Simulation summary

Within PBEsol ΔSCF on r2SCAN+rVV10 geometries, an O atom (in O3; bonded to O, and to Si of the surface) of reacted O3 (turned into CH3O3 (with CH3 from the slab, on Si)) on trimethylsilylated α-cristobalite SiO₂(101) (2.4 OSiMe3/nm², 2.4 OH/nm²) (coverage 0.61 per nm²) (remark: its lab check passed, but had no case like this; one of several forms of this termination; other products may be lower; less sure, as electrons probably drifted into a level that the hole pulls down) is found to have a core-level O 1s binding energy (from the vacuum level of the adsorbate-free surface, calibrated to one measured line) of 537.66 eV and a core-level O 1s binding-energy shift (relative to the substrate's own line) of 0.43 eV.

An O atom (in C6H15O3Si; bonded to C and Si, and to Mo of the surface) of reacted Si(OEt)4 (split into C6H15O3Si (on Mo and O) and C2H5O (on Mo)) on Mo(110), with half a layer of O in threefold hollows (2×1) (coverage 0.89 per nm²) was studied in PBEsol ΔSCF on r2SCAN+rVV10 geometries (remark: its lab check passed, but had no case like this; other products may be lower), where its core-level O 1s binding energy (from the Fermi level, calibrated to one measured line) equals 532.79 eV.